First-principles data

amorphous Si3N4 with 4.3×10¹⁴ cm⁻² NH2 and 4.3×10¹⁴ cm⁻² NH, reaction Mo(CO)6 → MoC6O6(NH2)* (in which the surface's Si-N bond parts, with what it took from the surface in brackets) at a full inhibitor layer of methanesulfonic acid (bound by MeSO3H + NH2* → CH3SO3* + NH3; 3.4 per nm²), 1.16 nm² cell by HSE06-D3(BJ)//r²SCAN+rVV10 (remark: not checked against measurements; an unconfirmed saddle; its edge-sharing tetrahedra may be unusually reactive; one patch of a glass that a learned potential made; the slab has a lower form) => transition-state energy (relative to the separated reactants) 1.63 eV, activation barrier (from the adsorbed state) 2.34 eV, shift of the transition-state energy by the inhibitor (inhibited less uninhibited surface, each at its best site) 0.75 eV
a-HfO2 (6.7 OH/nm²), reaction O-H* + Hf(NEtMe)4 → O-Hf(NEtMe)3* + HNEtMe (Hf(NEtMe)4 = tetrakis(ethylmethylamido)hafnium) at a full inhibitor layer of acetylacetone (enol) (bound by Hacac + OH* → C5H7O2* + H2O; 3.3 per nm²), less one molecule per cell,, 1.19 nm² cell by ωB97M-V//r²SCAN+rVV10 (remark: not checked against measurements; one patch of a glass that a learned potential made) => transition-state energy (relative to the separated reactants) 0.27 eV, shift of the transition-state energy by the inhibitor (inhibited less uninhibited surface, each at its best site) 2.52 eV, reaction energy (from the separated reactants to the adsorbed products) 0.25 eV, reaction energy (from the separated reactants to the separated products) 0.88 eV
clean (110) facet of Mo, reaction MoO2Cl2 → MoO2Cl* + Cl* at a full inhibitor layer of pyrrole (bound by pyrrole → C4H4N* + ½ H2; 4.6 per nm²), 1.54 nm² cell by optB88-vdW//r²SCAN+rVV10 (remark: not checked against measurements; the inhibitors move aside, over an unknown barrier; the top may be a constrained point on the way into the layer) => transition-state energy (relative to the separated reactants) -0.54 eV
a-SiO2 (4.1 OH/nm²), reaction O-H* + SiH2(NEt2)2 → O-SiH(NEt2)2* + H2 (SiH2(NEt2)2 = bis(diethylamino)silane), 1.45 nm² cell by ωB97M-V//r²SCAN+rVV10 (remark: r2SCAN+rVV10 missed its lab check on barriers; one patch of a glass that a learned potential made; the slab has a lower form) => transition-state energy (relative to the separated reactants) 0.34 eV
clean (110) facet of W, reaction AlCl3 → AlCl2* + Cl* at a full inhibitor layer of butanethiol (bound by BuSH → C4H9* + S* + ½ H2; 2.7 per nm²), 1.48 nm² cell by rev-vdW-DF2//r²SCAN+rVV10 (remark: not checked against measurements; an unconfirmed saddle; the inhibitors move aside, over an unknown barrier) => transition-state energy (relative to the separated reactants) -1.39 eV, activation barrier (from the adsorbed state) 0.30 eV
pristine TiN(100), reaction iPrOH → C3H7O* + H* (by C-H scission, on the surface's metal atoms; iPrOH = isopropanol), 1.16 nm² cell by optB88-vdW//r²SCAN+rVV10 (remark: r2SCAN+rVV10 missed its lab check on barriers) => transition-state energy (relative to the separated reactants) 0.90 eV
clean C54-TiSi2(001), reaction [C2H3O2]* + Ru(tmm)(CO)3 → [C2H3O2]Ru(tmm)(CO)2* + CO (Ru(tmm)(CO)3 = tricarbonyl(trimethylenemethane)ruthenium) at a full inhibitor layer of acetic acid (bound by AcOH → C2H3O2* + H*; 3.2 per nm²), 1.57 nm² cell by optB88-vdW//r²SCAN+rVV10 (remark: not checked against measurements; the slab has a lower form) => transition-state energy (relative to the separated reactants) 0.88 eV, activation barrier (from the adsorbed state) 1.76 eV, reaction energy (from the separated reactants to the adsorbed products) -0.62 eV, reaction energy (from the separated reactants to the separated products) 0.45 eV
a-Al2O3 (7.2 OH/nm²), reaction MoCl5 → MoCl5* (between the inhibitors) at a full inhibitor layer of bis(dimethylamino)dimethylsilane (bound by SiMe2(NMe2)2 + H* → SiC4H12N* + C2H7N; 1.8 per nm²), 1.11 nm² cell by optB88-vdW//r²SCAN+rVV10 (remark: not checked against measurements; one patch of a glass that a learned potential made; the slab has a lower form; the top may be a constrained point on the way into the layer) => transition-state energy (relative to the separated reactants) -0.63 eV, activation barrier (from the adsorbed state) 0.21 eV
Si(100)-(2×1), with one Cl on each dimer atom, etch step (*Ge)SiCl3 + Cl(g) → *Ge• + SiCl4(g) (Cl• breaking the last Si-Ge back bond, from the Si side; once the site has reacted with 2 Cl2; Ge in place of three of the site's Si neighbours), 1.18 nm² cell by RPBE//r²SCAN+rVV10 (remark: r2SCAN+rVV10 missed its lab check on barriers; a lower path may exist; includes the strain of a crowded layer; semilocal DFT tends to lower or remove radicals' barriers; without the halogen atom's spin-orbit coupling) => transition-state energy (relative to the separated reactants) 0.28 eV
bare Cu(111), reaction Hf(MeCp)2Me(OMe) → Hf(MeCp)2(OMe)* + Me* (Hf(MeCp)2Me(OMe) = methoxo(methyl)bis(methylcyclopentadienyl)hafnium) at a full inhibitor layer of 3-hexyne (bound by hexyne → C6H9* + ½ H2; 2.7 per nm²), 1.48 nm² cell by optB88-vdW//r²SCAN+rVV10 (remark: not checked against measurements; an unconfirmed saddle; the inhibitors move aside, over an unknown barrier) => transition-state energy (relative to the separated reactants) 1.80 eV, activation barrier (from the adsorbed state) 2.71 eV, shift of the transition-state energy by the inhibitor (inhibited less uninhibited surface, each at its best site) 2.21 eV
OH-containing amorphous SiO2 (OH/Si molar ratio 1/6, cell composition Si36O75H6), reaction Si-O + HCl → Si-Cl + H-O of one molecule with one Si-O bond, mean over 3 typical bonds by PBE0-D3(BJ) on r²SCAN+rVV10 geometries (remark: barely checked against measurements; the glass is a bond-switching model; probably about 0.2 eV too low, to judge by coupled cluster on molecules; at some sites the attacked bond doesn't fully break; at some sites it includes a lasting rearrangement of the glass) => transition-state energy (relative to the free gas and the empty glass) 1.70 eV
bare Ru(0001), reaction RuCpEt(CO)2 → Ru(C5H5)Et(CO)* + CO* (RuCpEt(CO)2 = dicarbonyl(cyclopentadienyl)(ethyl)ruthenium) at a full inhibitor layer of aniline (bound by aniline → C6H6N* + ½ H2; 1.9 per nm²), 1.57 nm² cell by optB88-vdW//r²SCAN+rVV10 (remark: not checked against measurements; the inhibitors move aside, over an unknown barrier) => transition-state energy (relative to the separated reactants) -1.39 eV, activation barrier (from the adsorbed state) 0.05 eV, shift of the transition-state energy by the inhibitor (inhibited less uninhibited surface, each at its best site) 1.17 eV, reaction energy (from the separated reactants to the adsorbed products) -1.64 eV